Calculated properties

According to transition-state theory on r2SCAN+rVV10, a single In adatom on Rh(100) (remark: this method missed its lab check on barriers; the program warned about an electronic state) has a rate per path of hopping in the easiest direction (25 °C) of 1700 s⁻¹, a rate per path of hopping in the easiest direction (100 °C) of 130000 s⁻¹, a rate per path of hopping in the easiest direction (250 °C) of 1.7e+07 s⁻¹ and a rate per path of hopping in the easiest direction (400 °C) of 2.6e+08 s⁻¹.